TiNbSi (No. 129) by PET-OMat-S (machine-learned potential) => lowest Γ-point phonon frequency excluding acoustic modes (imaginary reported as negative) 137.6 cm⁻¹